Computed values

Formula  System  Method  Remark  Result
adsorbed SiH2 on Rh(111)  -  optB88-vdW//rev-vdW-DF2  the same calculation in rev-vdW-DF2 missed its lab check; a bond is so stretched that an adsorbate may be little more than its pieces; some starts fell apart, so it may be short-lived  formation energy w.r.t. SiH4(g) + H2(g) -1.59 eV
fluorine-on-oxygen substitutional defect in amorphous indium-gallium-zinc oxide (In:Ga:Zn molar ratio of 2:2:1)  O site originally coordinated by Zn (1.91 Å) and three In (2.14, 2.18, 2.25 Å), E_F at the CBM, referenced to ½F2 and ½O2  HSE06  a learned potential made the glass; not checked against measurements; one site in one model  formation energy in charge state +1 -1.29 eV
adsorbed Ta(HF)(NH) on ε-TaN(10-11) (N termination)  -  rev-vdW-DF2  this method missed its lab check; some starts fell apart, so it may be short-lived  reaction energy to form it from solid tantalum and gaseous HF, NH3 and H2 -1.19 eV
Sc(cyclo[CCHCHCHCH]) adsorbed on Sc/Si-terminated ScSi(010) (axes c < a < b)  -  RPBE//rev-vdW-DF2  the same calculation in rev-vdW-DF2 missed its lab check; the program warned about an electronic state  ΔE_f (vs. Sc(s), CH4(g), H2(g)) 6.16 eV
Ti(ads) on Si-precovered, Si-terminated C54-TiSi2(111) (8.8 Si adatoms per nm²)  slab area 1.36 × 10⁻¹⁴ cm² per cell  optB88-vdW//rev-vdW-DF2  the same calculation in rev-vdW-DF2 missed its lab check on clean surfaces  E_form relative to bulk Ti -0.58 eV; ΔΔE_ads vs. clean surface (positive = weaker binding) -0.36 eV
Ni(CH2CHCH2)(CH2CHCH) adsorbed on Si-terminated NiSi2(111)  -  optB88-vdW//rev-vdW-DF2  the same calculation in rev-vdW-DF2 missed its lab check  ΔE_f (vs. Ni(s), CH4(g), H2(g)) 4.75 eV
oxygen vacancy near the a-Al2O3/a-InGa3Zn2O8 interface  interface 2, depth 1.2 Å into a-Al2O3, first shell of 3 Al, Fermi energy at the a-InGa3Zn2O8 VBM, molecular O2 as reference  r²SCAN  one site in one model; not checked against measurements  defect formation energy in charge state 0 6.55 eV
S vacancy near the interface of amorphous HfO2 on single-layer WS2  1.5 Å into the monolayer WS2 from interface 1, at a site bonded to 3 W, Fermi level at the VBM of monolayer WS2, against orthorhombic S8  HSE06+D3(BJ)  one site in one model; not checked against measurements  defect formation energy in charge state 0 3.72 eV; defect formation energy in charge state -1 5.25 eV; defect formation energy in charge state -2 7.40 eV